DFT results

crystal	system	theory	⟨d(P–O)⟩ over 2 O neighbors of the defect P [Å]	O–O bond length at the defect [Å]
zircon (ZrSiO<sub>4</sub>)	P at the Si position paired with a Zr vacancy defect, charge -1, C1 symmetry	HSE06 at r2SCAN's lattice	1.506	1.447